Computed values

When the third intermediate in the aqueous cleavage of the Si-N bond of Si(NH2)F2-NHSiH3 (a cluster model of silicon nitride) by H2F3⁻ (3 further explicit waters, etchant at 1 mol/L, associative path; at this point: adduct) is calculated with B3LYP-D4/C-PCM, the Si-N distance (bond to the leaving group) is 1.766 Å, the Si-O distance (new bond) is 1.925 Å and the angle between the new bond and the bond to the leaving group is 91 degrees. We ran ωB97M-V/C-PCM//B3LYP-D4 with no outer waters and a literature proton hydration energy on the proton-assisted ligand exchange of aqueous [NbO(OH)3(H2O)2] with Br⁻ ([NbO(OH)3(H2O)2] + Br⁻ + H⁺ ⇌ [NbOBr(OH)2(H2O)2] + H2O) (remark: not checked against measurements, and ωB97M-V/SMD's mean absolute error on binding constants is 9.3 log units) and found that its log10 of the equilibrium constant at 25 °C is -0.1.